First-principles data

At the r2SCAN+rVV10 level, NbRb₃S₈Y₃ in R3̄m, no. 166 shows a formation energy of -1.93 eV per atom.

At the r2SCAN+U level, Mn2TiSnO6 in R3 shows a field gradient Vzz (Ti) of 0.93 ×10²¹ V/m², a field gradient's asymmetry (Ti) of 0.00, a quadrupole coupling size (Ti) of 5.54 MHz, a highest NQR line (Ti) of 1.19 MHz, a field gradient Vzz (Sn) of 2.57 ×10²¹ V/m² and a field gradient's asymmetry (Sn) of 0.00.

According to r²SCAN, NbRhRuZn in F4̄3m, no. 216 has an interband ε2 (0.5 eV) of 42, an interband ε2 (0.75 eV) of 32, an interband ε2 (1 eV) of 33, an interband ε2 (1.25 eV) of 30, an interband ε2 (1.5 eV) of 28 and an interband ε2 (2 eV) of 28.

At the r2SCAN+rVV10 level, PbCl2-type barium chloride shows a nearest neighbours (Ba–Cl) of 3.05 Å.

According to r²SCAN, hcp yttrium in P6₃/mmc, no. 194 has a resistivity times mean free path along worst axis of 24.7 ×10⁻¹⁶ Ω m² and a spin polarisation of current of 10 %.

According to r²SCAN, AuPt₃Sc₄ in R3̄m, no. 166 has a width of hyperbolic range of 0.00 eV and a mean interband ε2 from 800 to 2500 nm of 18.

At the r²SCAN level, Pt₂SnSr₅ in I4/mcm, no. 140 shows a states at Fermi level with spin-orbit coupling of 0.55 per eV per atom.

According to r²SCAN, SrMgCuSi2 in I-4m2 has a reflectance (450 nm) of 44 %, a reflectance (550 nm) of 41 %, a reflectance (633 nm) of 43 % and a reflectance (650 nm) of 43 %.

According to r2SCAN+rVV10, AlLa₂Sb₄ in P4̄m2, no. 115 has a volume of 29.3 Å³ per atom.

At the r²SCAN level, Ga₃InSn₃ in R3̄, no. 148 shows an interband ε2 (0.5 eV) of 229, an interband ε2 (0.75 eV) of 122, an interband ε2 (1 eV) of 85, an interband ε2 (1.25 eV) of 64, an interband ε2 (1.5 eV) of 51 and an interband ε2 (2 eV) of 29.

At the r²SCAN level, InNi₃Pt₄ in Pmma, no. 51 shows a volume of 14.3 Å³ per atom.

At the r²SCAN level, Co₃Hf₂Sn₂ in R3m, no. 160 shows a magnetic moment of 0.00 μB per atom.

According to r2SCAN+rVV10, KVOBr4 in C2 has a hole density of states mass of 9.3 m_e, an effective density of valence states at 300 K of 7.2e+20 per cm³ and a distance to the next valence band of 0.11 eV.

According to r²SCAN, AuGeSi in Pmm2, no. 25 has a nearest neighbours (Si–Si) of 2.36 Å, a nearest neighbours (Au–Si) of 2.38 Å, a nearest neighbours (Ge–Si) of 2.41 Å, a nearest neighbours (Ge–Ge) of 2.43 Å and a nearest neighbours (Au–Ge) of 2.47 Å.

According to r²SCAN, GdWO4I in C2/m has an electrons per atom (filled shells, Gd 5d) of 1.2, a band centre from the valence band top (filled shells, Gd 5d) of -5.05 eV, an electrons per atom (filled shells, Gd 4f) of 7.1, a band centre from the valence band top (filled shells, Gd 4f) of -5.38 eV, an electrons per atom (filled shells, W 5d) of 3.1 and a band centre from the valence band top (filled shells, W 5d) of -6.73 eV.

According to r²SCAN, Au₁₄CrIn in Amm2, no. 38 has a magnetic moment of 0.27 μB per atom.